First-principles data

At the HSE03 level, an isolated sheet of SnGeSb4Te8 (+1% uniaxial strain along the shortest lattice vector) shows an ionization energy of 5.00 eV.
According to LDA, an isolated sheet of GaInSe3 (uniaxial ΔL/L_0 = +2% along the in-plane direction orthogonal to a shortest lattice vector) (remark: doubtful) has an ionization energy of 6.35 eV.
According to PBE0@PBE, an isolated sheet of Sn3HfSe6S2 (under an in-plane biaxial strain of -0.75%) has an ionization energy of 6.88 eV.
According to HSE06@PBE, an isolated sheet of HfSSe (+3.2% uniaxial strain along the shortest lattice vector, other dimensions fixed) (remark: doubtful) has an ionization energy of 6.17 eV.
At the HSE06 level, an isolated sheet of ScBCO (remark: doubtful) shows an ionization energy of 4.92 eV.
According to r2SCAN, an isolated sheet of TiHfSe4 has an ionization energy of 5.56 eV.
According to MS2, an isolated sheet of HfSTe (under an in-plane biaxial strain of +1%) has an ionization energy of 4.74 eV.
According to PBEsol, an isolated sheet of GeBiInSe4 (remark: doubtful) has an ionization energy of 5.83 eV.
According to MS2, an isolated sheet of indium monoselenide (under an in-plane biaxial strain of +0.75%) has an ionization energy of 6.13 eV.
According to RPBE, an isolated sheet of WSeTe has an ionization energy of 4.73 eV.
According to PBE, an isolated sheet of YAsSe2Te (remark: doubtful) has an ionization energy of 6.61 eV.
At the r2SCAN level, an isolated sheet of MoWO6 (-2.4% uniaxial strain along the shortest lattice vector) (remark: doubtful) shows an ionization energy of 8.62 eV.
According to PBE, an isolated sheet of tungsten diselenide (under an in-plane biaxial strain of +3%) has an ionization energy of 5.23 eV.
At the PBEsol level, an isolated sheet of MoWS4 (under an in-plane biaxial strain of +1.5%) shows an ionization energy of 5.83 eV.
At the rev-vdW-DF2 level, an isolated sheet of GaInSe2 (remark: doubtful) shows an ionization energy of 6.17 eV.
At the PBEsol level, an isolated sheet of SnSSe shows an ionization energy of 6.13 eV.
According to PW91, an isolated sheet of molybdenum ditelluride has an ionization energy of 4.91 eV.
According to optB86b-vdW+U, an isolated sheet of vanadium(III) oxybromide (under an in-plane biaxial strain of +4%) has an ionization energy of 6.50 eV.
According to r2SCAN, a sheet of InSbSe2Te (on the lattice of BiSbSe2Te) (remark: doubtful) has an ionization energy of 5.95 eV.
According to PBE, a sheet of CuCl2 (remark: doubtful) has an ionization energy of 6.60 eV.
At the PBEsol level, an isolated sheet of tin selenide (under an in-plane biaxial strain of +4.8%) shows an ionization energy of 5.00 eV.
At the HSE06 level, an isolated sheet of In6TeSSe4 (remark: doubtful) shows an ionization energy of 5.69 eV.
According to PBE, an isolated sheet of molybdenum disulfide (lattice parameters set to MoSe2 values) has an ionization energy of 5.66 eV.
According to PBEsol, a sheet of CdI2 has an ionization energy of 6.28 eV.
At the PBEsol level, an isolated sheet of germanium selenide (under an in-plane biaxial strain of -2%) (remark: doubtful: the k-points may have missed a band edge, or a crossing of bands) shows an ionization energy of 3.99 eV.
According to r2SCAN, an isolated sheet of NbGaO2Se2 (remark: doubtful) has an ionization energy of 5.61 eV.
At the HSE06@PBE level, an isolated sheet of zirconium diselenide (uniaxial ΔL/L_0 = +3% along the in-plane direction orthogonal to a shortest lattice vector) shows an ionization energy of 5.95 eV.
At the revPBE+D3 level, an isolated sheet of arsenic trisulfide (lattice parameters set to As2Se3 values) shows an ionization energy of 5.74 eV.
At the HSE06@PBE level, an isolated sheet of GaIn5Se6 (under an in-plane biaxial strain of +1.2%) shows an ionization energy of 6.34 eV.
At the HSEsol level, an isolated sheet of SnHfS4 shows an ionization energy of 7.28 eV.
According to PBEsol, an isolated sheet of lead bromide (under an in-plane biaxial strain of +1.2%) has an ionization energy of 6.89 eV.
According to PBEsol, an isolated sheet of tin monosulfide (lattice parameters set to SnSe values) has an ionization energy of 4.91 eV.